First-principles data

At the HSE06 on r2SCAN geometries level, a Zn atom (bonded to 5 O; 3.95 Å from the defect) at an O vacancy holding one H (charge -1; as H on metal; the missing O was bonded to 2 In, 1 Ga and 1 Zn; nearest metals Zn at 1.8 Å, Ga at 1.9 Å, In at 2.0 Å, In at 2.6 Å and In at 3.8 Å) in InGaZnO4 (amorphous, low density, 5.24 g/cm³) (remark: such values missed their lab check; a learned potential made the glass; it may ionize in a larger cell; metals trap two of the electrons, and in HSE06 such forms are almost never as stable as charge +1) shows a quadrupole coupling C_Q of ⁶⁷Zn of 8.8 MHz.